Calculated properties

BaMg$_2$AgGa (I4mm, #107), with the lattice vectors of BaMg$_2$InGa by r²SCAN => phonon-limited basal-plane resistivity at 300 K 67.93 micro-ohm cm, ρ$_{ph}$(300 K) along c 45.51 micro-ohm cm, electron-phonon coupling parameter 0.719, electron mean free path (EMFP) at 300 K 3.758 nm
LuRuZn$_2$ (I4/mmm, #139) by r²SCAN => phonon-limited basal-plane resistivity at 300 K 14.53 micro-ohm cm, ρ$_{ph}$(300 K) along c 19.08 micro-ohm cm, electron-phonon coupling parameter 0.315, electron mean free path (EMFP) at 300 K 8.744 nm
RhCuAl$_4$ (P3m1, #156) by r²SCAN => phonon-limited basal-plane resistivity at 300 K 7.624 micro-ohm cm, ρ$_{ph}$(300 K) along c 6.806 micro-ohm cm, electron-phonon coupling parameter 0.321, electron mean free path (EMFP) at 300 K 15.12 nm
HfWGaC (P-3m1, #164) by r²SCAN => phonon-limited basal-plane resistivity at 300 K 32.37 micro-ohm cm, ρ$_{ph}$(300 K) along c 112.2 micro-ohm cm, electron-phonon coupling parameter 0.593, electron mean free path (EMFP) at 300 K 6.200 nm